Task: estimate the BEEF-vdW result for trigonal In2PSb in #156.
Answer: calculated energy gap between occupied and unoccupied states 0.000 eV

Q: What does DFT (PBEsol) give for phosphorus-site tin (4-fold site) in monoclinic magnesium tetraphosphide in #14 (1 in 32)?
A: The calculated energy gap between occupied and unoccupied states is 0.000 eV.

Task: estimate the DFT (PBEsol) result for bromine-site tellurium (1-fold site) in orthorhombic MgInBr3 in #62 (8.33% Te).
Answer: calculated energy gap between occupied and unoccupied states 0.000 eV

Task: estimate the hybrid DFT (HSE06) result for silicon-site lead (site 8 of 10) in orthorhombic SnGeSi10 in #25 (1 in 20).
Answer: calculated energy gap between occupied and unoccupied states 0.141 eV

Q: What does AM05 give for monoclinic Ag2SnSe2Te in #8?
A: The calculated energy gap between occupied and unoccupied states is 0.026 eV.

Q: What does MS-PBEl give for gallium-site tin (site 1 of 3) in monoclinic In3Ga3P5As in #6 (1 in 6)?
A: The calculated energy gap between occupied and unoccupied states is 0.000 eV.

Q: What does DD-r2SCANH give for nitrogen-site carbon in orthorhombic MgHN in #40 (1 in 16)?
A: The calculated energy gap between occupied and unoccupied states is 3.376 eV, the total spin moment ms of the cell is 1 μ_B and the maximum spin magnetic moment on a single atom is 0.180 μ_B.

Q: What does TM give for tetragonal In6GaN7 in #119?
A: The calculated energy gap between occupied and unoccupied states is 0.000 eV.